Calculated properties

PBE0@PBE run on CdZnTe2 (space group P3m1), (11-20) surface, 8.8 Å film finished: CBM depth below vacuum = 3.04 eV
GGA-PBE run on Co₃NiSi₈ (space group Pmmm, #47), neutral vacancy on the silicon sublattice (next to 3 Co, 1 Ni and 6 Si), 24-atom cell, from the pure elements finished: energy of formation = 2.07 eV
LDA run on LiIr3 (space group Imm2) finished: electronic density of states near the Fermi level (within about 0.2 eV) = 0.716 states/eV per atom, mean carrier speed at the Fermi energy = 4.347 10⁵ m/s
rev-vdW-DF2 run on Hf2Ta3 (space group C2/m), (100) surface, 13.8 Å film finished: surface energy σ = 2.14 J m-2
GGA-PBEsol run on LaB₆ (lanthanum hexaboride) (space group Pm3̄m, #221), (111) face, 7.2 Å film finished: surface energy σ = 1.83 J m-2
PBE+D3(BJ) run on CdSiCTe (space group P3m1, #156) finished: electronic density of states near the Fermi level (within about 0.4 eV) = 0.235 states/eV per atom
GGA-PBE run on Rb₂K₂SeS₄ (space group Cmm2, #35) finished: average distance from K to its 7 nearest neighbors = 3.379 angstrom
GGA-PBE run on Co₂NiAl₃ (space group P3̄m1, #164) finished: density ρ = 6.024 g/cm^3, mean nearest-neighbour distance = 2.476 angstrom, lattice parameter along the a axis = 4.060 angstrom, lattice parameter c = 4.972 angstrom, average distance from Ni to its 8 nearest neighbors = 2.491 angstrom, average distance from Co to its 8 nearest neighbors = 2.484 angstrom